r2SCAN gives akimotoite (MgSiO3) a shear modulus G of 134 GPa and a Young's modulus of elasticity of 332 GPa. When it is measured, the shear modulus is 132 GPa (akimotoite). When MgSiO3 (phase not stated) is measured, the Young's modulus is 90 GPa (ceramic).

r2SCAN+rVV10 predicts that Pb15FeS48 (Cm) has a shear modulus G of 10 GPa and a Young's modulus of elasticity of 26 GPa.

r2SCAN gives the Zr-Mo-Fe compound Zr9Mo4Fe (P63/mmc, No. 194) a shear modulus G of 35 GPa and a Young's modulus of elasticity of 96 GPa.

r2SCAN gives Pd2ZrIn (Fm-3m) a shear modulus G of 36 GPa and a Young's modulus of elasticity of 101 GPa.